First-principles data

formula & space group & system & method & result & measured \\
\hline
Au2In3Sb2 & Fmm2 & - & PBEsol & mass density 10.20 g/cm^3; mean nearest-neighbor separation 2.926 angstrom; lattice constant a 4.458 angstrom; cell length b 4.944 angstrom; lattice parameter c 29.01 angstrom; average distance from the Sb site to its first coordination shell 3.311 angstrom & - \\
fcc Nb & - & - & PBEsol & mass density 8.525 g/cm^3; mean nearest-neighbor separation 2.947 angstrom; lattice constant a 4.168 angstrom; Nb-site bond length averaged over the 12 nearest neighbours 2.947 angstrom & Nb (cubic, Im-3m): density 8.57 g/cm³ (298 K) \\
MoCu4 & I4/m & - & r²SCAN & mass density 9.351 g/cm^3; mean nearest-neighbor separation 2.490 angstrom; lattice constant a 5.659 angstrom; lattice parameter c 3.884 angstrom; Cu-site bond length averaged over the 12 nearest neighbours 2.602 angstrom & - \\
RbKTiCl6 & I-4, no. 82 & - & r²SCAN & mass density 2.623 g/cm^3; mean nearest-neighbor separation 2.603 angstrom; lattice constant a 7.012 angstrom; lattice parameter c 9.918 angstrom; Ti-site bond length averaged over the 6 nearest neighbours 2.349 angstrom & - \\
Ca6Tl2O & Fm-3m & - & r²SCAN & mass density 4.520 g/cm^3; mean nearest-neighbor separation 2.652 angstrom; lattice constant a 9.924 angstrom; Tl-site bond length averaged over the 12 nearest neighbours 3.510 angstrom & - \\
ordered HgS0.5Te0.5 & R3m, no. 160 & - & PBEsol & mass density 7.775 g/cm^3; mean nearest-neighbor separation 2.615 angstrom; lattice constant a 4.384 angstrom; lattice parameter c 21.59 angstrom; Hg-site bond length averaged over the 4 nearest neighbours 2.695 angstrom & - \\
TiAg5 & Cmmm & - & r²SCAN & mass density 9.368 g/cm^3; mean nearest-neighbor separation 2.878 angstrom; lattice constant a 4.124 angstrom; cell length b 12.57 angstrom; lattice parameter c 4.016 angstrom; Ti-site bond length averaged over the 12 nearest neighbours 2.902 angstrom & - \\
ordered Sn0.5Si1.5O3 & R3, no. 146 & R3 order with 50% unlike pairs & r²SCAN+rVV10 & mass density 4.034 g/cm^3; mean nearest-neighbor separation 1.823 angstrom; lattice constant a 4.721 angstrom; lattice parameter c 38.26 angstrom & - \\